{"formula": "La4Ni2Zn2BC", "sg": "I4/mmm", "xc": "HSE", "remark": "without LO-TO splitting", "highest phonon wavenumber at q = 0 (without LO–TO splitting) [1/cm]": 731}